Computed values

r2SCAN+rVV10 gives LaSbTe in #129 a cell volume per atom of 31.1 A^3/atom.
r2SCAN predicts that OsIr$_{3}$Al$_{4}$ in #123 has a cell volume per atom of 13.4 A^3/atom.